Heusler SnZrCo2 in Fm-3m, No. 225, double counting: fixed, bands: r2scan, kelvin: 600 by r2SCAN+DMFT at 600 K with a fixed double counting -> magnetic ions' share of the states at the poorer edge of the gap by DMFT, taken as 0 if there is no gap or a wide band sets it 0.00 %